First-principles data

Calculations on the band of the symmetric C-H stretch of CH3 bonded to C (3 modes per cell) at the reacting site after the step O-H* + Hf(NEtMe)4 → O-Hf(NEtMe)3* + HNEtMe on dimerized Si(100)-(2×1) slab with one Si–OH and one Si–H bond per dimer (all Si–OH on the same side of the row) (1.2 nm² cell) with r²SCAN+rVV10 (remark: the product may have lower forms) yield an intensity-weighted centroid of the harmonic frequencies of 3014 cm-1, a Morse-estimated fundamental ν_01 of 2885 cm-1 and a ν̃_harm with H replaced by ²H of 2165 cm-1. With r²SCAN+rVV10, we obtain for the band of the Si-O stretch of OH bonded to Si (mixed with the motion of the slab's own bonds; the higher in wavenumber of 2 such; 2 modes per cell) at the reacting site after the step O-H* + SiMe2(NMe2)2 → O-SiMe(NMe2)2* + CH4 on amorphous SiO2 with 4.1 OH per nm² (1.5 nm² cell) (remark: such values missed their lab check in r2SCAN+rVV10; one small patch, and a learned potential made the glass; the product may have lower forms) an intensity-weighted centroid of the harmonic frequencies of 1005 cm-1 and a ν̃_harm with H replaced by ²H of 1014 cm-1.